Simulation summary

compound  space group  case  functional  remark  result  experiment
cubic ordered V$_3$Sn$_{0.5}$Ge$_{0.5}$  Pm$\bar{3}$  -  MS-PBEl  doubtful: the cells may be in different spin or electronic states, so their differences needn't come from the stated change  electronic density of states near the Fermi level (within about 0.2 eV) 1.494 states/eV per atom  -
tetragonal Ta$_5$Cu  P4/mmm  -  BEEF-vdW  -  electronic density of states near the Fermi level (within about 0.2 eV) 1.116 states/eV per atom  -
cubic TaMo$_2$  Fd$\bar{3}$m  -  HSEsol  -  electronic density of states near the Fermi level (within about 0.2 eV) 0.652 states/eV per atom  -
rhombohedral Sc$_4$Co$_2$NiZn  R$\bar{3}$m  ε = +4.5% along [1$\bar{1}$00], all other strain components zero  HSE  -  electronic density of states near the Fermi level (within about 0.2 eV) 0.536 states/eV per atom; strain energy 17.54 meV per atom; σ (uniaxial, tension positive) 7.402 GPa  -
MnFe3B4  Pmm2  -  GGA-PBEsol  -  electronic density of states near the Fermi level (within about 0.2 eV) 0.634 states/eV per atom; spin polarisation of the electronic states near the Fermi level -37.70 %; largest local magnetic moment (spin contribution) 1.627 μB; magnetocrystalline anisotropy K per atom (K > 0 for an easy axis) -0.059 meV per atom; magnetocrystalline anisotropy constant K (K > 0 for an easy axis) -1.211 MJ/m³; μ$_{orb}$ of the most magnetic element 0.011 μB  -
Al3O  P6322  -  WC  -  electronic density of states near the Fermi level (within about 0.2 eV) 0.292 states/eV per atom  -
tetragonal FeNi$_2$Ga  P4/mmm  P = 2.5 GPa  r²SCAN  -  electronic density of states near the Fermi level (within about 0.2 eV) 0.499 states/eV per atom; Fermi velocity averaged over the Fermi surface 3.905 10⁵ m/s; spin polarisation of the electronic states near the Fermi level -29.16 %; largest local magnetic moment (spin contribution) 2.958 μB  -
tetragonal CaPt$_2$GaPb  P4/nmm  ε$_{biax}$ = -1.6% in the (001) plane  GGA-PBEsol  -  electronic density of states near the Fermi level (within about 0.2 eV) 0.459 states/eV per atom; mean in-plane stress (negative in compression) -1.410 GPa  -
Mn2NiSi  I4/mmm  -  MGGAC  doubtful  electronic density of states near the Fermi level (within about 0.2 eV) 0.454 states/eV per atom; spin polarisation of the electronic states near the Fermi level 40.77 %; largest local magnetic moment (spin contribution) 3.442 μB  -
hexagonal UPdSn  P6$_3$/mmc  -  LDA+SOC  -  electronic density of states near the Fermi level (within about 0.2 eV) 1.871 states/eV per atom; largest local magnetic moment (spin contribution) 1.947 μB; largest single-atom μ$_{orb}$ (magnitude) 1.055 μB  UPdSn (GaGeLi type, P63mc): ordered moment = 2 μB (for U, approximate value)
hexagonal MoRuCo  P6$_3$/mmc  ε = +2.25% along [1$\bar{1}$00], all other strain components zero  r²SCAN  -  electronic density of states near the Fermi level (within about 0.2 eV) 0.605 states/eV per atom; strain energy 9.859 meV per atom; σ (uniaxial, tension positive) 10.97 GPa  -
monoclinic V$_2$Nb$_2$C$_3$  C2/m  -  GGA-PBEsol  -  electronic density of states near the Fermi level (within about 0.2 eV) 0.461 states/eV per atom  -
hexagonal Co$_4$PdCu  P$\bar{6}$  -  r²SCAN  -  electronic density of states near the Fermi level (within about 0.2 eV) 0.726 states/eV per atom; spin polarisation of the electronic states near the Fermi level -62.21 %; polycrystalline shear modulus in the Voigt-Reuss-Hill approximation 54.86 GPa; polycrystalline Young's modulus (Hill) 150.7 GPa; single-crystal elastic constant C11 266.3 GPa; single-crystal elastic constant C12 205.6 GPa  -
tetragonal Nb$_3$Ni$_4$  I4/mmm  -  vdW-DF-cx  -  electronic density of states near the Fermi level (within about 0.2 eV) 0.701 states/eV per atom  -
tetragonal Pt$_8$Sn  I4/mmm  ε$_{biax}$ = -1.6% in the (110) plane  r²SCAN  -  electronic density of states near the Fermi level (within about 0.2 eV) 0.955 states/eV per atom; strain energy 6.187 meV per atom; mean in-plane stress (negative in compression) -3.906 GPa  -
rhombohedral La$_2$PdAgO$_6$  R$\bar{3}$  fixed La$_2$PdCuO$_6$ cell  SOGGA  -  electronic density of states near the Fermi level (within about 0.2 eV) 0.488 states/eV per atom  -
orthorhombic Ta$_4$Au  Fmmm  ε$_{biax}$ = +1.6% in the (001) plane  GGA-PBEsol  -  electronic density of states near the Fermi level (within about 0.2 eV) 0.927 states/eV per atom; strain energy 4.923 meV per atom; mean in-plane stress (negative in compression) 3.435 GPa  -
orthorhombic CrFeH  Pmma  -  HSE  -  electronic density of states near the Fermi level (within about 0.2 eV) 0.489 states/eV per atom  -
orthorhombic Pb$_2$Ti$_2$O$_5$  Pmmm  -  GGA-PBEsol  -  electronic density of states near the Fermi level (within about 0.2 eV) 0.304 states/eV per atom  -
hexagonal Mn$_3$Ge  P6$_3$/mmc  P = 8 GPa  GGA-PBEsol  -  electronic density of states near the Fermi level (within about 0.2 eV) 1.299 states/eV per atom; spin polarisation of the electronic states near the Fermi level 55.15 %; largest local magnetic moment (spin contribution) 1.370 μB  Mn3Ge (hexagonal, P63/mmc) at ambient pressure: ordered moment = 2 μB (for Mn, neutron diffraction)
RhPd3  Cmmm  -  r²SCAN  -  electronic density of states near the Fermi level (within about 0.2 eV) 1.759 states/eV per atom; Fermi velocity averaged over the Fermi surface 2.749 10⁵ m/s; polycrystalline shear modulus in the Voigt-Reuss-Hill approximation 69.64 GPa; polycrystalline Young's modulus (Hill) 188.0 GPa; Hill-averaged Poisson ratio 0.350; aggregate compressional wave velocity V$_P$ 5.008 km/s  -
MoAs2  Cmc21  -  AM05  -  electronic density of states near the Fermi level (within about 0.2 eV) 0.206 states/eV per atom  -
monoclinic LaZnSn$_2$  P2$_1$/m  -  optB88-vdW  -  electronic density of states near the Fermi level (within about 0.2 eV) 0.424 states/eV per atom  -
orthorhombic CeGa  Cmcm  -  GGA-PBEsol  doubtful  electronic density of states near the Fermi level (within about 0.2 eV) 3.897 states/eV per atom  -